Simulation summary

K2LiAuO2 (P4/mmm) by r2SCAN+rVV10 → net spin moment 0.00 μ_B/atom
Ba2Fe2O5 (dibarium ferrite) (C2) by DFT-HSE06 → theoretical Eg (direct) 4.18 eV
Cu2ThSe3 (Cmc2_1) by r2SCAN+rVV10 → theoretical density 7.98 g/cm^3, ΔE vs. competing phases 48 meV per atom, energy of cohesion 4.85 eV/atom
Li7Cr2Mn4P6 (P1) by DFT-r2SCAN → theoretical density 3.16 g/cm^3, energy of cohesion 3.37 eV/atom, density of states at the Fermi level 0.27 per eV per atom
CdAs2Te2 (C222_1) by DFT-r2SCAN → E_f -0.10 eV/atom
La3VAs5 (P6_3/mcm) by DFT-r2SCAN → volume per atom 23.2 Å³/atom
LuCr2Si2 (I4/mmm), spin-restricted by DFT-r2SCAN → volume per atom 15.0 Å³/atom
Sr(ClO2)2 (strontium chlorite) (Ccce) by DFT-r2SCAN → E_f -0.94 eV/atom
Fe2GeO5 (I4_1/amd) by PBE+U → theoretical density 4.39 g/cm^3
Zr5MnGa3 (P63/mcm) by DFT-r2SCAN → net spin moment 0.00 μ_B/atom
Rb2AgHgF6 (I4/mmm) by DFT-r2SCAN → highest magnetic moment on any atom 0.53 μB, Js 0.06 T, energy advantage of parallel spin alignment over the best alternative arrangement 1 meV per magnetic atom
BaZnO2 (I-42d) by DFT-r2SCAN → theoretical density 6.19 g/cm^3, ΔE vs. competing phases 92 meV per atom, energy of cohesion 4.47 eV/atom
Cs3NaPb8O18 (R-3m) by r2SCAN+rVV10 → volume per atom 20.6 Å³/atom
Gd6CoTe2 (P-62m) by DFT-r2SCAN → modulus of rigidity (G) 24.5 GPa, modulus of elasticity 64 GPa
Fe3As2P4 (Pnnm), compare: mixture by PBEsol against the same mixture → energy above the competing phase assemblage at the GGA-PBEsol level 19 meV per atom
Pd2SbTe (Fm-3m) by DFT-r2SCAN → theoretical density 9.62 g/cm^3, ΔE vs. competing phases 267 meV per atom, energy of cohesion 3.39 eV/atom, density of states at the Fermi level 0.22 per eV per atom
Ra2PdTeO6 (Fm-3m) by DFT-HSE06 → volume per atom 14.7 Å³/atom
MgPt(CN)6 (Fm-3m) by r2SCAN+rVV10 → modulus of rigidity (G) 16 GPa, modulus of elasticity 44 GPa
CdFe2SiN4 (Pmn2_1) by DFT-r2SCAN → E_f -0.39 eV/atom
PrMgAl4 (F-43m) by r2SCAN+rVV10 → theoretical density 3.73 g/cm^3, ΔE vs. competing phases 103 meV per atom, density of states at the Fermi level 1.03 per eV per atom
LuInF6 (R-3) by r2SCAN+U → net spin moment 0.00 μ_B/atom
Zn2Mn2TeO8 (C2/m) by DFT-r2SCAN → E_f -1.61 eV/atom
NbRhSb (F-43m) by DFT-PBE → E_f -0.34 eV/atom
ScMn4Be8 (I4/mmm) by DFT-r2SCAN → theoretical density 4.18 g/cm^3, energy of cohesion 3.79 eV/atom, density of states at the Fermi level 0.498 per eV per atom
Hg2O (mercury(I) oxide) (C2/c) by r2SCAN+rVV10 → modulus of rigidity (G) 10 GPa, modulus of elasticity 27 GPa
Ca3AsBr3 (Pm-3m) by GW (G₀W₀@HSE06) → theoretical band gap 3.72 eV
Y4Rh4Si7 (Pmma) by DFT-r2SCAN → theoretical density 5.92 g/cm^3, ΔE vs. competing phases 40 meV per atom, energy of cohesion 5.76 eV/atom, density of states at the Fermi level 0.34 per eV per atom
Ca13Ni6 (Im-3) by DFT-r2SCAN → highest magnetic moment on any atom 0.30 μB, Js 0.05 T, magnitude of the spin polarization at the Fermi level 5 %, energy advantage of parallel spin alignment over the best alternative arrangement 0.0 meV per magnetic atom
InCl (indium(I) chloride) (Pnma), start: HSE06 by GW (G₀W₀@HSE06) → theoretical band gap 2.46 eV
CdUO4 (R-3m) by DFT-r2SCAN → E_f -2.64 eV/atom
NaBaP (P-62m) by a fit to the RPA's screening (on r2SCAN's bands) → screening wavenumber 1.14 Å⁻¹
Ba3Si2B6O16 (P-1) by G₀W₀@r2SCAN → theoretical difference between the direct and fundamental G0W0 band gaps without excitonic effects 0.09 eV